DFT results

formula  system  theory  remark  result
parallel-plate capacitor of wurtzite-type Al0.67Sc0.33N(0001) with both Pt(111) plates grounded  8 cation planes thick, ordered alloy with zigzag chains of the rarer cation, fcc Pt strained to fit the film, abrupt single-domain model, with Al in place of the metal of the electrode's first plane at its top interface, at the top electrode  PBEsol on r2SCAN+rVV10 geometries  the same calculation in r2SCAN+rVV10 missed its lab check; an electrode reconstructed; includes any change in the interface's bonding  Δφ_Bn on switching P from pointing toward the electrode to pointing away from it 0.71 eV
(0001)-oriented wurtzite Ga0.67Sc0.33N between short-circuited aluminum-terminated RhAl(001) electrodes  8 cation layers thick, ordered alloy with zigzag minority-cation chains, CsCl-type RhAl strained to match the film, abrupt interfaces, single domain  spin-polarized r2SCAN+rVV10 on geometries relaxed without spin  the same calculation in r2SCAN+rVV10 missed its lab check; includes any change in the interface's bonding  Δφ_Bn on switching P from pointing toward the electrode to pointing away from it -1.21 eV
polar Pca2_1 Hf0.5Zr0.5O2(001) slab between the N faces of two MoN(0001) electrodes shorted together  8 cation layers thick, ordered alloy, NiAs-type MoN strained to match the film, abrupt interfaces, single domain, polarization relative to cubic fluorite  PBEsol with a finer k-mesh on r2SCAN+rVV10 geometries  the same calculation in r2SCAN+rVV10 missed its lab check; the electrode is strained by up to 8.1%; an electrode reconstructed; includes any change in the interface's bonding  Δφ_Bn on switching P from pointing toward the electrode to pointing away from it -0.68 eV
(0001)-oriented wurtzite Al0.75Y0.25N between short-circuited carbon-terminated TaC(111) electrodes  8-cation-layer film, minority cations ordered in zigzag chains, NaCl-type TaC electrodes strained to the film's lattice, monodomain, sharp interfaces  PBEsol on r2SCAN+rVV10 geometries  the same calculation in r2SCAN+rVV10 missed its lab check; the electrode is strained by up to 6.2%; includes any change in the interface's bonding  Δφ_Bn on switching P from pointing toward the electrode to pointing away from it -0.83 eV
parallel-plate capacitor of wurtzite-type Al0.86B0.14N(0001) with both Al(111) plates grounded  t_FE = 8 cation layers, ordered alloy (minority-cation zigzag chains), Al (fcc) strained to the FE, abrupt interfaces, single domain  PBEsol with a finer k-mesh on r2SCAN+rVV10 geometries  the same calculation in r2SCAN+rVV10 missed its lab check; the electrode is strained by up to 5.2%; an electrode reconstructed; includes any change in the interface's bonding  Δφ_Bn on switching P from pointing toward the electrode to pointing away from it -0.04 eV
metal–ferroelectric–metal stack (P4mm PbZr0.5Ti0.5O3 (001) film, TiN (001) electrodes, short-circuited)  17 cation planes thick, ending in (Zr,Ti)O2, ordered alloy, rock-salt TiN strained to fit the film, abrupt single-domain model  PBEsol with a finer k-mesh on r2SCAN+rVV10 geometries  the same calculation in r2SCAN+rVV10 missed its lab check; the electrode is strained by up to 5.5%; carriers spilled into the film in r2SCAN+rVV10, so barriers and fields reflect a pinned band edge, not the interface; includes any change in the interface's bonding  Δφ_Bn on switching P from pointing toward the electrode to pointing away from it 0.51 eV
zero-bias MIM junction of FE HfO2(001) (Pca2_1) with Mo(110) on both sides  8 cation planes thick, bcc Mo strained to fit the film, abrupt single-domain model, polarization counted from cubic fluorite, with 1 O added for each outermost cation at its top interface, at the bottom electrode  PBEsol with a finer k-mesh on r2SCAN+rVV10 geometries  the same calculation in r2SCAN+rVV10 missed its lab check; includes any change in the interface's bonding  Δφ_Bn on switching P from pointing toward the electrode to pointing away from it -0.47 eV
polar Pca2_1 ZrO2(001) slab between the Ti faces of two TiN(111) electrodes shorted together  8 cation planes thick, rock-salt TiN strained to fit the film, abrupt single-domain model, polarization counted from cubic fluorite, with 1 O removed for each outermost cation at its top interface, at the top electrode  spin-polarized r2SCAN+rVV10 on geometries relaxed without spin  the same calculation in r2SCAN+rVV10 missed its lab check; a band edge is near the Fermi level in r2SCAN+rVV10, so carriers may spill into the film; electrons in the film probably pin an interface's barrier; includes any change in the interface's bonding  Δφ_Bn on switching P from pointing toward the electrode to pointing away from it 0.94 eV
zero-bias MIM junction of FE ZrO2(001) (Pca2_1) with Mo(110) on both sides  8 cation planes thick, bcc Mo strained to fit the film, abrupt single-domain model, polarization counted from cubic fluorite, with 1/2 O added and 1/2 H added for each outermost cation at its top interface, at the bottom electrode  r2SCAN+rVV10  this method missed its lab check; includes any change in the interface's bonding  Δφ_Bn on switching P from pointing toward the electrode to pointing away from it 0.04 eV; effective electrode screening length (λ_eff) 0.003 Å
shorted capacitor of polar (Pca21) ZrO2 (001) on Ti-ended TiN(111) and under Mo(110)  8 cation planes thick, rock-salt TiN and bcc Mo strained to fit the film, abrupt single-domain model, polarization counted from cubic fluorite, at the top electrode  TASK on r2SCAN+rVV10 geometries  the same calculation in r2SCAN+rVV10 missed its lab check; a band edge is near the Fermi level in r2SCAN+rVV10, so carriers may spill into the film; electrons in the film probably pin an interface's barrier; includes any change in the interface's bonding  Δφ_Bn on switching P from pointing toward the electrode to pointing away from it -0.20 eV
zero-bias MIM junction of FE Hf0.5Zr0.5O2(001) (Pca2_1) with Mo(110) on both sides  8 cation planes thick, ordered alloy, bcc Mo strained to fit the film, abrupt single-domain model, polarization counted from cubic fluorite, with Mo in place of all the outermost cations and 1 O added for each outermost cation at its top interface, at the bottom electrode  PBEsol with a finer k-mesh on r2SCAN+rVV10 geometries  the same calculation in r2SCAN+rVV10 missed its lab check; sensitive to spin; includes any change in the interface's bonding  Δφ_Bn on switching P from pointing toward the electrode to pointing away from it 0.21 eV
a shorted capacitor of polar (Pca21) Hf0.5Zr0.5O2 (001) between NbN(001) electrodes  8 cation planes thick, ordered alloy, rock-salt NbN strained to fit the film, abrupt single-domain model, polarization counted from cubic fluorite  PBEsol on r2SCAN+rVV10 geometries  the same calculation in r2SCAN+rVV10 missed its lab check; the electrode is strained by up to 6.6%; includes any change in the interface's bonding  Δφ_Bn on switching P from pointing toward the electrode to pointing away from it 1.10 eV
Ni(001)/Pca2_1-Hf0.5Zr0.5O2(001)/Ni(001) junction in short circuit  8-cation-layer film, cation-ordered, fcc Ni electrodes strained to the film's lattice, monodomain, sharp interfaces, polarization referenced to the cubic fluorite phase  r2SCAN+rVV10  this method missed its lab check; includes any change in the interface's bonding  Δφ_Bn on switching P from pointing toward the electrode to pointing away from it -0.44 eV; effective electrode screening length (λ_eff) -0.033 Å
shorted ferroelectric capacitor of (001)-oriented Hf0.5Zr0.5O2 (space group Pca2_1) with LaO-terminated LaNiO3(001) electrodes  8 cation planes thick, ordered alloy, cubic perovskite LaNiO3 strained to fit the film, abrupt single-domain model, polarization counted from cubic fluorite  r2SCAN+rVV10  this method missed its lab check; the electrode is strained by up to 6.2%; an electrode reconstructed; includes any change in the interface's bonding  Δφ_Bn on switching P from pointing toward the electrode to pointing away from it 0.37 eV; effective electrode screening length (λ_eff) 0.032 Å
polar Pca2_1 HfO2(001) slab between the Ti faces of two TiN(111) electrodes shorted together  8 cation planes thick, rock-salt TiN strained to fit the film, abrupt single-domain model, polarization counted from cubic fluorite, with 1/2 F added for each outermost cation at its top interface, at the bottom electrode  spin-polarized r2SCAN+rVV10 on geometries relaxed without spin  the same calculation in r2SCAN+rVV10 missed its lab check; includes any change in the interface's bonding  Δφ_Bn on switching P from pointing toward the electrode to pointing away from it -0.23 eV
zero-bias MIM junction of FE HfO2(111) (Pca2_1) with Ru(0001) on both sides  6 cation planes thick, hcp Ru strained to fit the film, abrupt single-domain model, polarization counted from cubic fluorite, with 1/2 O removed and 1/2 N added for each outermost cation at its top interface, at the top electrode  LDA on r2SCAN+rVV10 geometries  the same calculation in r2SCAN+rVV10 missed its lab check; includes any change in the interface's bonding  Δφ_Bn on switching P from pointing toward the electrode to pointing away from it 0.11 eV
Rh(111)/Pca2_1-Hf0.5Zr0.5O2(111)/Rh(111) junction in short circuit  6 cation planes thick, ordered alloy, fcc Rh strained to fit the film, abrupt single-domain model, polarization counted from cubic fluorite, with 1/2 O removed for each outermost cation at its top interface, at the bottom electrode  r2SCAN+rVV10  this method missed its lab check; includes any change in the interface's bonding  Δφ_Bn on switching P from pointing toward the electrode to pointing away from it -0.16 eV; effective electrode screening length (λ_eff) -0.021 Å
a shorted capacitor of polar (Pca21) HfO2 (001) between Zr-ended ZrB2(0001) electrodes  8 cation planes thick, AlB2-type ZrB2 strained to fit the film, abrupt single-domain model, polarization counted from cubic fluorite  LDA on r2SCAN+rVV10 geometries  the same calculation in r2SCAN+rVV10 missed its lab check; includes any change in the interface's bonding  Δφ_Bn on switching P from pointing toward the electrode to pointing away from it 0.54 eV
short-circuited capacitor of orthorhombic Pca2_1 Hf0.5Zr0.5O2(001) with TaC(001) electrodes  8 cation layers, ordered alloy, rock-salt TaC strained to match the film, abrupt interfaces, single domain, polarization referenced to cubic fluorite  r2SCAN+rVV10  this method missed its lab check; the electrode is strained by up to 5.3%; includes any change in the interface's bonding  Δφ_Bn on switching P from pointing toward the electrode to pointing away from it 1.54 eV; effective electrode screening length (λ_eff) 0.187 Å
ferroelectric orthorhombic (Pca2_1) HfO2(001) sandwiched between short-circuited Si-terminated CoSi2(001) electrodes  ferroelectric: 8 cation layers, single domain, electrodes: fluorite-type CoSi2 strained to the ferroelectric, interfaces: abrupt, polarization reference: cubic fluorite  PBEsol with a finer k-mesh on r2SCAN+rVV10 geometries  the same calculation in r2SCAN+rVV10 missed its lab check; the electrode is strained by up to 5.6%; includes any change in the interface's bonding  Δφ_Bn on switching P from pointing toward the electrode to pointing away from it -0.01 eV
shorted capacitor of wurtzite Al0.67Sc0.33N (0001) on Pt(111) and under Hf-ended HfN(111)  8 cation planes thick, ordered alloy with zigzag chains of the rarer cation, fcc Pt and rock-salt HfN strained to fit the film, abrupt single-domain model, at the bottom electrode  r2SCAN+rVV10  this method missed its lab check; includes any change in the interface's bonding  Δφ_Bn on switching P from pointing toward the electrode to pointing away from it -0.60 eV; effective electrode screening length (λ_eff) -0.025 Å
parallel-plate capacitor of wurtzite-type Al0.67Sc0.33N(0001) with both Mo(110) plates grounded  8 cation planes thick, ordered alloy with zigzag chains of the rarer cation, bcc Mo strained to fit the film, abrupt single-domain model, with 1/3 N removed for each outermost cation at its top interface, at the top electrode  r2SCAN+rVV10  this method missed its lab check; includes any change in the interface's bonding  Δφ_Bn on switching P from pointing toward the electrode to pointing away from it -0.19 eV; effective electrode screening length (λ_eff) -0.008 Å
polar Pca2_1 Hf0.5Zr0.5O2(001) slab between the O faces of two RuO2(100) electrodes shorted together  8 cation planes thick, ordered alloy, rutile RuO2 strained to fit the film, abrupt single-domain model, polarization counted from cubic fluorite, with 1/2 O added for each outermost cation at its top interface, at the bottom electrode  RPBE on r2SCAN+rVV10 geometries  the same calculation in r2SCAN+rVV10 missed its lab check; sensitive to spin; includes any change in the interface's bonding  Δφ_Bn on switching P from pointing toward the electrode to pointing away from it 1.27 eV
(0001)-oriented wurtzite AlN between short-circuited (110)-oriented TiC electrodes  single-domain film of 8 cation layers, rocksalt TiC strained to the film lattice  PBEsol with a finer k-mesh on r2SCAN+rVV10 geometries  the same calculation in r2SCAN+rVV10 missed its lab check; an electrode reconstructed; an interface reacted; includes any change in the interface's bonding  Δφ_Bn on switching P from pointing toward the electrode to pointing away from it 0.39 eV